Q: What does HSE06 ΔSCF on r2SCAN geometries give for an O atom (neighbours Ga at 1.84 Å (which has 4 O), Zn at 1.91 Å (4 O), Zn at 1.97 Å (5 O), In at 2.63 Å (4 O); H at 2.05 Å; 2.05 Å from the defect) at an O vacancy holding one H (charge -1; as H on metal; the missing O was bonded to 1 In, 2 Ga and 1 Zn; nearest metals Zn at 1.6 Å, In at 2.0 Å, Ga at 2.3 Å, In at 3.2 Å and Ga at 3.4 Å) in low-density amorphous InGaZnO4 (5.24 g/cm³) (remark: not checked against measurements; a learned potential made the glass; it may ionize in a larger cell; metals trap two of the electrons, and in HSE06 such forms are almost never as stable as charge +1; without the cell's charged background, about 0.2 eV higher per unit of positive charge)?
A: The core-level O 1s binding-energy shift (relative to its element's mean in the defect-free film) is -0.53 eV.